DFT results

At the r²SCAN level, MgHf<sub>4</sub>N<sub>5</sub> (space group I4/m, tetragonal) shows a density of 11.84 g/cm³, an energy above competing phases of 17 meV/atom, a cohesive energy of 6.94 eV/atom and a states at Fermi level of 0.19 per eV per atom.

According to G0W0 with spin-orbit coupling, Zn<sub>2</sub>Sc<sub>3</sub>In<sub>5</sub>Sn<sub>2</sub>O<sub>18</sub> (space group P3, trigonal) has a computed band gap of 4.3 eV.

At the G0W0@r2SCAN (with r2SCAN's spin-orbit coupling added) level, Be<sub>2</sub>AlSbTe<sub>2</sub> (space group Cc, monoclinic) shows a computed least direct gap by G0W0 with spin-orbit coupling of 2.69 eV and a computed excess of the least direct gap over the band gap by G0W0 with spin-orbit coupling of 0.36 eV.

At the r2SCANh level, Cu<sub>2</sub>Ti<sub>5</sub>O<sub>11</sub> (space group P-1, triclinic) shows a volume of 13 Å³/atom.

At the r²SCAN level, MnAs<sub>2</sub>O<sub>6</sub> (space group P-31m, trigonal) shows a bulk modulus of 155 GPa.

At the a fit to the RPA's screening (on r2SCAN's bands) level, Ga<sub>3</sub>VO<sub>7</sub> (space group R3m, rhombohedral) shows an inverse range of the screening of 1.40 Å⁻¹.

At the r2SCAN+U, at the ground state's structure level, apatite-type strontium chloride phosphate shows an estimated depth of Eu²⁺'s 5d level below the conduction band of 0.91 eV.

According to HSE06, Mg<sub>10</sub>AlSi<sub>8</sub>AsP<sub>20</sub> (space group I-4, tetragonal) has a computed band gap of 2.0 eV.

At the r²SCAN level, defect pyrochlore CsTaTeO<sub>6</sub> (space group Imma, orthorhombic) shows a net moment of 0.0 μB/atom.

At the r²SCAN level, zinc orthotellurate (space group Ia-3, cubic) shows a bulk modulus of 158 GPa.

According to r²SCAN, GeWO4 (space group P213) has a volume of 16 Å³/atom.

According to r2SCAN, with faces that a learned potential relaxed and DFT didn't, V2Pt (space group Cmcm) (face: (1 3 1)) has a formation energy of a 5 nm particle, from slabs that a learned potential relaxed and DFT didn't of -0.119 eV per atom.